Simulation summary

r²SCAN+rVV10 predicts that Y8As3PTe3 (R-3m) has a mean interband ε″ (800–2500 nm) of 12.